amorphous InGaZnO₄, O atom (neighbours Ga at 1.80 Å (which has 4 O), Zn at 1.87 Å (4 O), In at 2.20 Å (6 O); 3.53 Å from the defect) at an O vacancy (charge 0; the missing O was bonded to 1 Ga and 2 Zn; nearest metals Zn at 1.8 Å, Zn at 2.4 Å, Ga at 3.5 Å, Zn at 3.6 Å and Zn at 3.6 Å)
functional: r2SCAN meta-GGA
remark: such values missed their lab check; a learned potential made the glass; it may ionize in a larger cell; includes a lasting rearrangement of the glass
¹⁷O C_Q: 4.17 MHz
EFG asymmetry parameter η: 0.82

amorphous SiO₂ with 4.1 OH/nm², reaction [C6H4N3]* + Ru(tmm)(CO)3 → [C6H4N3]Ru(tmm)(CO)2* + CO (Ru(tmm)(CO)3 = tricarbonyl(trimethylenemethane)ruthenium) at a full inhibitor layer of benzotriazole (bound by benzotriazole + OH* → C6H4N3* + H2O; 2.1 per nm²), less one molecule per cell,, 1.45 nm² cell, gas at 10 Pa
functional: transition-state theory on optB88-vdW//r2SCAN+rVV10
remark: not checked against measurements; a lower path may exist; an unconfirmed saddle; one patch of a glass that a learned potential made; the reference layer relaxed to a lower form; the slab has a lower form; with estimated vibrations
log10 of the net turnover frequency in s⁻¹ at 150 °C, neglecting competing reactions: -14.6
log10 of the net turnover frequency in s⁻¹ at 250 °C, neglecting competing reactions: -12.0
log10 of the net turnover frequency in s⁻¹ at 350 °C, neglecting competing reactions: -10.2

a-SiO₂/a-InGaZnO₄ stack, Zn atom (bonded to 4 O at 1.92 to 2.00 Å; 2.4 Å from the defect's centre; 0.4 Å into the amorphous InGaZnO4 from the interface) at an O vacancy with added 2 H (charge +2; 1.0 Å into the amorphous SiO2 from the interface) in a stack
functional: r2SCAN ΔSCF on HSE06 geometries
remark: atoms' shifts narrowly missed their lab check; one small model of the interface; includes a wider rearrangement of the stack
defect-induced shift in the Zn 2p binding energy of the same atom: 0.60 eV

clean (001) surface of monoclinic HfO₂, ordered monolayer of the thiol C11H24OS (R-SH → RS* + H*, R = 11-hydroxyundecyl, H* on a surface anion)
functional: optB88-vdW on rev-vdW-DF2 geometries
remark: this kind of calculation missed its lab check; at one density or more, includes a rearrangement of the surface
packing density with the lower energy per molecule (2.53 vs. 3.79): 3.79 molecules/nm²

amorphous Si₄₀C₄₄H₆₀ (SiC:H, [H] = 42 at.%), reaction Si-CH3 + H2O → Si-OH + CH4 of one molecule with one Si-CH3 bond, at one 1.89 Å bond picked as typical, with the attacked Si bonded to 4 C, and the leaving C to 3 H and 1 Si at angles of 104°, 109° and 122° to the bond
functional: transition-state theory on r2SCAN+rVV10
remark: not checked against measurements; the glass is a bond-switching model; no tunnelling or back reaction
pre-exponential factor including the ZPE term at 900 °C (log10 of the value in s⁻¹): 11.2

amorphous Si3N4 with 4.3 NH2 and 4.3 NH per nm², reaction Mo(cht)(CO)3 → Mo(cht)(CO)2* + CO (Mo(cht)(CO)3 = tricarbonyl(cycloheptatriene)molybdenum) at a full inhibitor layer of acetylacetone (enol) (bound by Hacac + NH2* → C5H7O2* + NH3; 3.4 per nm²), 1.16 nm² cell, gas at 10 Pa
functional: transition-state theory on HSE06-D3(BJ)//r2SCAN+rVV10
remark: not checked against measurements; from a constrained structure, not a true saddle; its edge-sharing tetrahedra may be unusually reactive; one patch of a glass that a learned potential made; the final products' energy is unknown; the slab has a lower form; with estimated vibrations
log10 of the net turnover frequency in s⁻¹ at 150 °C, neglecting competing reactions: -70.6
log10 of the net turnover frequency in s⁻¹ at 250 °C, neglecting competing reactions: -57.4
log10 of the net turnover frequency in s⁻¹ at 350 °C, neglecting competing reactions: -48.5

isolated system of one neutral magnesium atom and one neutral lutetium atom, lowest electronic state found, relative to the separate atoms
functional: scalar-relativistic Hartree-Fock
remark: not checked against measurements
two-body interaction energy at 0.25 Å separation: 8129.4 eV
two-body interaction energy at 0.3 Å separation: 5181.4 eV
two-body interaction energy at 0.35 Å separation: 3429.7 eV
two-body interaction energy at 0.4 Å separation: 2370.0 eV
two-body interaction energy at 0.45 Å separation: 1692.7 eV
two-body interaction energy at 0.5 Å separation: 1232.7 eV

amorphous In-Ga mixed oxide with a molar In-to-Ga ratio of 1:1, Ga atom (with a share of the trapped electrons; neighbours O at 1.86, 1.88 and 1.97 Å; nearest metal Ga at 2.58 Å; 1.53 Å from the defect) at an O vacancy (charge 0; the missing O was bonded to 1 In and 2 Ga; nearest metals Ga at 1.5 Å, Ga at 1.6 Å, In at 2.3 Å, In at 3.5 Å and Ga at 3.6 Å)
functional: r2SCAN meta-GGA
remark: such values missed their lab check; a learned potential made the glass; includes a lasting rearrangement of the glass
C_Q(⁷¹Ga): 23.8 MHz
EFG asymmetry parameter η: 0.39

amorphous SiCN:H with a hydrogen content of 21 at.% (simulation cell Si₄₆N₃₂C₂₆H₂₈), reaction Si-H + NH3 → Si-NH2 + H2 of one molecule with one Si-H bond, at one 1.49 Å bond picked for a low product, with the attacked Si bonded to 1 H, 2 N and 1 C, and the leaving H to 1 Si
functional: PBE0-D3(BJ) on r2SCAN+rVV10 geometries
remark: the same calculation in r2SCAN+rVV10 missed its lab check on reaction energies; the glass is a bond-switching model; this glass's gap and easiest reactions may be those of defects
E_products − E_reactants (free molecule and empty glass as reactants, byproduct removed to the gas phase): -0.73 eV

Co3Pt surface alloy on Co(0001), confined to the top layer
functional: r2SCAN+rVV10
remark: the added element's arrangement is assumed
work function: 5.24 eV

SiO₂/Si(001) under 1.5% biaxial compressive strain, Si dangling bond (backed by three Si, a centre of the Pb family) (charge 0; spin moment 1 μB; 0.9 Å into the Si from the interface; nearest its centre are Si at 0.0 Å, Si at 2.3 Å and Si at 2.3 Å) in a stack
functional: PBEsol on HSE06 geometries
remark: atoms' shifts narrowly missed their lab check; one small model of the interface
defect-induced initial-state Si 2p core-level shift for one atom 3.6 Å from the defect center: -0.01 eV
defect-induced initial-state Si 2p core-level shift for one atom 3.7 Å from the defect center: -0.02 eV
defect-induced ΔEB(Si 2p) (initial state, averaged over 2 atoms 3.8 Å from the defect center, lower of 2 distinct values there): -0.01 eV
initial-state Si 2p core-level shift (CLS) in binding energy due to the defect for a single atom at 3.8 Å from its centre (higher in value of 2 inequivalent sites there): 0.06 eV
defect-induced initial-state Si 2p core-level shift for one atom 3.9 Å from the defect center: -0.01 eV
defect-induced initial-state O 1s core-level shift for one atom 3.9 Å from the defect center: -0.02 eV

cubic gallium arsenide, Ga-site vacancy, charge 0, spin 3/2, about C3v symmetry, nucleus: As with 4 Ga at 2.45 to 2.47 Å, 4.02 Å from the atom with the most spin, mean of 3 alike
functional: PBEsol on HSE06 geometries
remark: not a gapped ground state in this method; the isotropic part lacks core polarization; in a test radical the isotropic part was over 25% off the all-electron value
⁷⁵As isotropic hyperfine coupling constant a_iso: 11.6 MHz
⁷⁵As anisotropic HFCC (A∥ − A_iso)/2: 5.21 MHz

ZrO₂ (polar orthorhombic Pca2₁) doped with Lu on 12.5% of the cation sublattice and charge-balanced by vacancies on 3.12% of O sites, stress-free, one quasi-random Zr28Lu4O62 cell, uniform polarization reversal through the tetragonal structure
functional: r2SCAN+rVV10
remark: not checked against measurements; the path passes a structure below both polar states
ferroelectric switching barrier: 9.5 meV per formula unit

gas-phase electron-impact dissociative ionization TiCl₃(NH₂) + e⁻ → NH₂⁺ + TiCl₃ + 2e⁻
functional: r2SCAN-D4//ωB97X-D3(BJ)
remark: not checked against measurements
minimum energy thermochemically required for the reaction at 0 K: 14.58 eV

wurtzite AlN with Zn on 4.17% of the cation sites and Ge on 4.17% of the cation sites, stress-free, one quasi-random Al44Zn2Ge2N48 cell
functional: r2SCAN+rVV10
theoretical density: 3.534 g/cm^3
effective polar phonon frequency normal to the c axis: 665 1/cm
c-axis effective polar phonon wavenumber: 613 1/cm

Li₈Pb₃ in R-3m, r2SCAN structure
functional: LAK + Boltzmann transport with a constant mean free path
remark: the same calculation in r2SCAN missed its lab check; so anisotropic that a polycrystal's value can lie far from the mean
apparent Hall density at T = 295 K based on the magnitude of the average RH: 3.19 ×10²² cm⁻³
Hall mobility per nm of mean free path at 295 K: 0.818 cm² V⁻¹ s⁻¹

clean W(110) surface, reaction Hf(NMe2)4 → Hf(NMe2)3* + NMe2* (Hf(NMe2)4 = tetrakis(dimethylamido)hafnium) at a full inhibitor layer of bis(dimethylamino)dimethylsilane (bound by SiMe2(NMe2)2 → SiC4H12N* + C2H6N*; 1.3 per nm²), 1.48 nm² cell
functional: r2SCAN+rVV10
remark: an unconfirmed saddle; the inhibitors move aside, over an unknown barrier
Hf–N distance between the reacting atoms in the transition state: 2.63 angstrom
N–W distance between the reacting atoms in the transition state: 2.38 angstrom

3R-indium monoselenide, interstitial Si
functional: r2SCAN+rVV10
d_min(Si–Se), q = +2: 2.72 angstrom
d_min(Si–Se), q = 0: 2.39 angstrom

the gas-phase reaction ZrCl3(NCO) → ZrCl3 + NCO
functional: PBE0-D3(BJ)
Zr-N bond length to the leaving ligand in the reactant: 2.001 angstrom
Σ(Wiberg-Mayer bond orders) to the leaving ligand: 0.92
k_rel (relaxed force constant) of the bond undergoing dissociation: 330 N/m
Bader charge of the leaving ligand in the reactant: -0.62 e
De to unrelaxed fragments: 515 kJ mol⁻¹

single Ga-for-Ru substitution 1.3 Å under the terminating Al plane of RuAl(100)
functional: r2SCAN+rVV10 on rescaled rev-vdW-DF2 geometries
remark: the same calculation in rev-vdW-DF2 missed its lab check on pure metals
substitution energy of Ga for Ru (Ga referenced to gas-phase GaH₃ minus 3/2 H₂, Ru to solid Ru): -0.14 eV
segregation energy E_seg with respect to the same type of site at a depth of 4.3 Å (negative if this site is favoured): 1.13 eV

dissociative attachment process e + CF₃COOH → F + CF₂C(O)OH⁻ in the gas phase, parent molecule: trifluoroacetic acid
functional: B2GP-PLYP-D3(BJ)//ωB97X-D3(BJ)
remark: not checked against measurements
minimum energy thermochemically required for the reaction at 0 K: 3.27 eV

F_O in amorphous In-Ga-Zn-O (In:Ga:Zn = 10:1:1), at an O site originally bonded to Zn at 2.03 Å, In at 2.13 Å, In at 2.16 Å, In at 2.37 Å, Fermi level at the conduction band minimum, against ½F2 and ½O2
functional: HSE06 (relaxed in HSE06)
remark: a learned potential made the glass; not checked against measurements; one site in one model
formation energy at charge +1: -1.29 eV
formation energy at charge -1: -0.01 eV

In-Ga-Zn oxide (amorphous, 5:1:6 metal atomic ratio), In atom (neighbours O at 2.06, 2.11, 2.20 and 2.21 Å; nearest metal Zn at 3.02 Å; 1.96 Å from the defect) with the most spin in its sphere at an O vacancy (charge +1; the missing O was bonded to 1 In, 1 Ga and 2 Zn; nearest metals Ga at 1.9 Å, In at 2.0 Å, Zn at 2.0 Å, Zn at 2.8 Å and Zn at 2.9 Å)
functional: LAK on r2SCAN geometries
remark: not checked against measurements; a learned potential made the glass; it may ionize in a larger cell; the isotropic part lacks core polarization; this form is never the stable one in HSE06
A_iso(¹¹⁵In): 2316 MHz
¹¹⁵In HFCC (smallest-magnitude principal component): 2225 MHz
¹¹⁵In A-tensor principal value (middle by absolute value): 2229 MHz
largest-magnitude principal value of the ¹¹⁵In hyperfine tensor: 2495 MHz

cation-anion co-doped m-HfO₂ (P21/c), La on 12.5% of cation sites, F on 6.25% of anion sites, stress-free, one quasi-random Hf28La4O60F4 cell
functional: r2SCAN+rVV10
effective coordination number of La: 6.8
mean La bond length: 2.377 angstrom
effective coordination number of Hf: 6.6
mean Hf bond length: 2.129 angstrom
effective coordination number of O: 3.3
mean O bond length: 2.141 angstrom